BiAsS3 (Pnma), (010) surface, 5.7 Å film
functional: PET-OMat-S (machine-learned potential)
E_surf: 0.29 J/m2

tetragonal vanadium sulfide (V5S4) (I4/m), Sn_V center (7-fold site), 1/15 substitution
functional: SOGGA
substitutional energy: 4.94 eV